Computed values

At the r2SCAN + Landauer transport level, C on an interstitial site of the asymmetric 53° grain boundary (12,-10,-2,3)/(-4,-6,10,13) of hcp Ru (MLFF-screened site, rank 37 out of 123 counting from the most stable, areal solute concentration 0.77 atoms/nm²) (remark: this method missed its lab check on pure metals' clean boundaries) shows a segregation-induced change in GB specific resistance of -0.015 fΩ m², a RA product of 0.772 fΩ m², a mean electron reflection probability for incidence from the (12 -10 -2 3) grain of 51.4 %, a mean electron reflection probability for incidence from the (-4 -6 10 13) grain of 58.7 % and a Landauer G/A of 0.7129 ×10¹⁵ S/m².
According to PBEsol + Landauer transport, interstitial C at the Σ = 51 asymmetric grain boundary (1 -4 0)/(-10 -2 7) (48.9°) in bcc-Mo (MLFF-screened site, rank 10 out of 123 counting from the most stable, areal solute concentration 0.81 atoms/nm²) (remark: the same calculation in r2SCAN missed its lab check on pure metals' clean boundaries; the solute changed the boundary's structure) has a segregation-induced change in GB specific resistance of -0.016 fΩ m², a RA product of 0.966 fΩ m², an average probability that an electron coming from the (1 -4 0) grain is reflected of 55.9 %, an average probability that an electron coming from the (-10 -2 7) grain is reflected of 53.6 % and a Landauer G/A of 0.5669 ×10¹⁵ S/m².
According to PBEsol + Landauer transport, Mg substituting for Ni at the Σ3 (112)[1-10] symmetric tilt grain boundary in CsCl-type NiAl (4.98 solute atoms per nm²) (remark: the same calculation in r2SCAN missed its lab check on pure metals' clean boundaries; the solute changed the boundary's structure; may not be converged) has a segregation-induced change in GB specific resistance of 0.114 fΩ m², a RA product of 0.394 fΩ m², a ⟨R⟩, average electron reflection probability of 29.3 % and a Landauer G/A of 0.7431 ×10¹⁵ S/m².
At the LAK + Landauer transport level, C at the Σ11 STGB (boundary plane (332), tilt axis [1-10]) in fcc Cu (interstitial segregant, 0.83 atoms/nm² of boundary) (remark: the same calculation in r2SCAN missed its lab check on pure metals' clean boundaries; may not be converged) shows a segregation-induced change in GB specific resistance of 0.068 fΩ m², a RA product of 0.255 fΩ m², a ⟨R⟩, average electron reflection probability of 22.2 % and a Landauer G/A of 0.8706 ×10¹⁵ S/m².
At the LAK + Landauer transport level, H in fcc Rh (at the Σ3 (112)[1-10] STGB) (interstitial segregant, 1.41 atoms/nm² of boundary) (remark: the same calculation in r2SCAN missed its lab check on pure metals' clean boundaries; may not be converged) shows a segregation-induced change in GB specific resistance of 0 fΩ m², a RA product of 0.347 fΩ m², a ⟨R⟩, average electron reflection probability of 44.8 % and a Landauer G/A of 1.290 ×10¹⁵ S/m².
At the r2SCAN + Landauer transport level, silicon on the Ru sublattice at the Σ3 (112)[1-10] symmetric tilt grain boundary in RuAl with the CsCl structure (with 2.29 solute atoms per square nanometre) (remark: this method missed its lab check on pure metals' clean boundaries; may not be converged) shows a segregation-induced change in GB specific resistance of 0.55 fΩ m², a RA product of 1.21 fΩ m², a ⟨R⟩, average electron reflection probability of 62.2 % and a Landauer G/A of 0.5164 ×10¹⁵ S/m².
According to PBEsol + Landauer transport, Al_Cu substitution at the (112)[1-10] STGB in θ-CuAl2 (with 1.21 solute atoms per square nanometre) (remark: the same calculation in r2SCAN missed its lab check on pure metals' clean boundaries; may include another fault beside the boundary; a lower structure may exist; may not be converged) has a segregation-induced change in GB specific resistance of 0.021 fΩ m², a RA product of 0.537 fΩ m², a ⟨R⟩, average electron reflection probability of 35.5 % and a Landauer G/A of 0.6623 ×10¹⁵ S/m².
At the LAK + Landauer transport level, C at the Σ3 (111)[1-10] STGB of W (bcc) (interstitial segregant, 5.75 atoms/nm² of boundary) (remark: the same calculation in r2SCAN missed its lab check on pure metals' clean boundaries; the functionals differ widely on the added resistance; may not be converged) shows a segregation-induced change in GB specific resistance of 0.78 fΩ m², a RA product of 2.45 fΩ m², a ⟨R⟩, average electron reflection probability of 64.4 % and a Landauer G/A of 0.2624 ×10¹⁵ S/m².
According to r2SCAN + Landauer transport, interstitial N at the (011) twin boundary in C54 TiSi2 (0.88 solute atoms per nm², with a the shortest axis and c the longest) (remark: this method missed its lab check on pure metals' clean boundaries) has a segregation-induced change in GB specific resistance of 0.173 fΩ m², a RA product of 0.996 fΩ m², a ⟨R⟩, average electron reflection probability of 37.9 % and a Landauer G/A of 0.3803 ×10¹⁵ S/m².
At the r2SCAN + Landauer transport level, Si-decorated Σ5 (210)[001] symmetric tilt GB in face-centred cubic Ir (Ir-site substitution, solute areal density 3.03 nm⁻²) (remark: this method missed its lab check on pure metals' clean boundaries; may not be converged) shows a segregation-induced change in GB specific resistance of 0.287 fΩ m², a RA product of 0.742 fΩ m², a ⟨R⟩, average electron reflection probability of 60.3 % and a Landauer G/A of 0.8127 ×10¹⁵ S/m².
At the PBEsol + Landauer transport level, C at the asymmetric 35.4° grain boundary (1 -4 1)/(-11 -4 5) (Σ27) in L12 Al3Sc (lowest arrangement found, 1.88 solute atoms per nm²) (remark: the same calculation in r2SCAN missed its lab check on pure metals' clean boundaries) shows a segregation-induced change in GB specific resistance of 0.179 fΩ m², a RA product of 1.92 fΩ m², an average probability that an electron coming from the (1 -4 1) grain is reflected of 52.9 %, an average probability that an electron coming from the (-11 -4 5) grain is reflected of 51.9 % and a Landauer G/A of 0.2728 ×10¹⁵ S/m².
According to LAK + Landauer transport, Mo substituting for Si at the asymmetric 60° grain boundary (-9 3 4)/(-5 -1 20) in C11b MoSi2 (most favorable arrangement found at an antisite density of 6.63 nm⁻²) (remark: the same calculation in r2SCAN missed its lab check on pure metals' clean boundaries; includes any change in the boundary's own structure; a lower structure may exist; sensitive to the cell, as the crystal has few channels; may not be converged) has a segregation-induced change in GB specific resistance of 22.5 fΩ m².
At the PBEsol + Landauer transport level, Mn substituting for Co at the Σ11 (113)[1-10] symmetric tilt grain boundary in fluorite CoSi2 (1.07 solute atoms per nm²) (remark: the same calculation in r2SCAN missed its lab check on pure metals' clean boundaries; the functionals differ widely on the added resistance; what a magnetic solute adds depends strongly on the functional; the functionals differ on the solute's moment; may not be converged) shows a segregation-induced change in GB specific resistance of 0.020 fΩ m², a RA product of 1.89 fΩ m², a ⟨R⟩, average electron reflection probability of 60.5 % and a Landauer G/A of 0.3204 ×10¹⁵ S/m².
At the r2SCAN + Landauer transport level, Ni on the Si site at the (110) twin boundary in MnP-type NiSi (with 1.47 solute atoms per square nanometre) (remark: this method missed its lab check on pure metals' clean boundaries; may not be converged) shows a segregation-induced change in GB specific resistance of 0.14 fΩ m², a RA product of 1.31 fΩ m², a ⟨R⟩, average electron reflection probability of 44.2 % and a Landauer G/A of 0.3377 ×10¹⁵ S/m².